La3Ir8In (Cm), Au replacing Ir (AuIr) (site 2 of 4), 1/24 substitution by PET-OMat-S (machine-learned potential) (remark: doubtful) → substitution energy -0.11 eV